Computed values

Ag1 Cu1 La2 (space group R3m, no. 160) / DFT-PBEsol / lowest ω_opt(Γ) (< 0 if imaginary) 54.75 cm^-1
Cd3 Mo1 N4 (space group Pmn2_1, no. 31) / DFT-PBEsol / ΔEf 0.04 eV/atom
Lu (space group P63/mmc) / BLYP / lowest ω_opt(Γ) (< 0 if imaginary) 67.54 cm^-1
Au1 Lu3 O6 (space group P-1, no. 2) / DFT-PBEsol / total (electronic + ionic) dielectric constant 15.5
chromium monogermanide (space group P2_13, no. 198), biaxial ε∥ = +1.5%, (001) plane / hybrid DFT (HSE06) (remark: doubtful) / volume per atom 16.3 Å3/atom
Cr1 Rb1 S2 (space group R3m, no. 160), biaxial ε∥ = -1%, (10-10) plane / hybrid DFT (HSE06) / lowest ω_opt(Γ) (< 0 if imaginary) 87.27 cm^-1
Al4 Cu1 W1 (space group P4/mmm, no. 123) / DFT-PBEsol / product of resistivity and electron mean free path along the c direction 15.47 10⁻¹⁶ Ω m²
As1 B4 P1 Sb2 (space group R3m, no. 160) / DFT-PBEsol / harmonic mean of the directional hole effective masses 0.243 mₑ / modulus of rigidity (Hill average) 104.5 GPa / Young's modulus (Voigt–Reuss–Hill average) 244.6 GPa / c11 269.7 GPa / c12 53.30 GPa